Calculated properties

crystal  space group  theory  volume [Å³/atom]
Cd$_2$ZnS$_2$Se  Cmc2$_1$, No. 36  MACE-MPA-0 (machine-learned potential)  25